DFT results

α-Al₂O₃(0001) hydroxylated to 15.3 bridging OH/nm², reaction O-SiH2(NEt2)* + H2O → O-SiH2(OH)* + HNEt2 (co-reactant's ligand exchange; following O-H* + SiH2(NEt2)2 → O-SiH2(NEt2)* + HNEt2; the grafted Si is bonded to one O of the surface), 1.37 nm² cell by r2SCAN+rVV10 => top of the slab's occupied states referenced to vacuum before the step -5.29 eV, pre-reaction slab LUMO (vs. vacuum) -0.65 eV, out-of-plane dipole moment change per cell from the starting surface to the transition state (outward positive) -0.14 e Å
4H-SiC in P6₃mc, No. 186, vanadium replacing silicon adjacent to a silicon vacancy, 4H polytype, charge -1, spin 1, on the hexagonal site of Si and the quasi-cubic site of Si, about Cs symmetry, nucleus: C with 3 Si at 1.83 Å, 3.33 Å from the atom with the most spin, mean of 2 alike by r2SCAN on HSE06 geometries => net spin within the atom's Voronoi cell 0.501 electrons
a single Al adatom at an A step (with a square microfacet) of Ir(111) by transition-state theory on r2SCAN+rVV10 (remark: this method missed its lab check on barriers; the prefactor is assumed, and may be tenfold off) => push-out rate per path for descending the step at 25 °C 180 s⁻¹, push-out rate per path for descending the step at 100 °C 23000 s⁻¹, push-out rate per path for descending the step at 250 °C 5.5e+06 s⁻¹, push-out rate per path for descending the step at 400 °C 1.2e+08 s⁻¹
reaction Ni(Me-amd)2* → Ni(Me-amd)* + Me-amd* on Ni/Si-terminated NiSi(111) precovered with 5.2 Cl per nm², 1.54 nm² cell, Me-amd: N,N'-dimethylacetamidinate by harmonic transition-state theory on optB88-vdW//rev-vdW-DF2 (remark: the same calculation in rev-vdW-DF2 missed its lab check on clean surfaces' barriers; the layer rearranges into a higher form than its reference, and a lower one may exist; the saddle has no imaginary mode on a rigid slab; the surface itself rearranges; the search may have missed a lower arrangement of the layer; may be too fast, as any rise to the separated fragments isn't counted) => log10 of the rate constant of the forward reaction in s⁻¹ at 200 °C 12.1, log10 of the rate constant of the forward reaction in s⁻¹ at 300 °C 12.2, log10 of the rate constant of the forward reaction in s⁻¹ at 400 °C 12.3